DFT results

VSe₂ (Pbca), at the lattice parameters of HfSe₂ by MACE-MPA-0 (machine-learned potential) (remark: without LO-TO splitting) → highest phonon wavenumber at q = 0 (without LO–TO splitting) 202 cm-1
CrCoGe (P6₃/mmc) by HISS (remark: doubtful: it relaxed to a cell whose proportions differ from the given one's by over 8%; without LO-TO splitting) → highest phonon wavenumber at q = 0 (without LO–TO splitting) 310 cm-1
Mg₂Zn₂S₃Te (Cmmm) by r2SCAN meta-GGA (remark: without LO-TO splitting) → highest phonon wavenumber at q = 0 (without LO–TO splitting) 294 cm-1
FeAuF6 (R-3), +1.6% biaxial strain in the (10-10) plane, other dimensions held by DFT (PBEsol) (remark: without LO-TO splitting) → highest phonon wavenumber at q = 0 (without LO–TO splitting) 505 cm-1
Pt₉Al₂In (P3̄m1) by DFT (PBEsol) (remark: without LO-TO splitting) → highest phonon wavenumber at q = 0 (without LO–TO splitting) 240 cm-1
TiP2O6F2 (P-3m1), +1.5% biaxial strain in the (0001) plane, other dimensions held by r2SCAN+D3(BJ) (remark: without LO-TO splitting) → highest phonon wavenumber at q = 0 (without LO–TO splitting) 1145 cm-1
Sc₂HfRh₂ (P3̄m1) by HSE06 hybrid DFT (remark: without LO-TO splitting) → highest phonon wavenumber at q = 0 (without LO–TO splitting) 250 cm-1
Mg₄Au₄Al₃Ga (P4̄3m) by r2SCAN meta-GGA (remark: without LO-TO splitting) → highest phonon wavenumber at q = 0 (without LO–TO splitting) 286 cm-1